{"formula": "UAuSi", "sg": "Pnma", "xc": "PBE", "formation energy from the elements [eV atom⁻¹]": -0.26}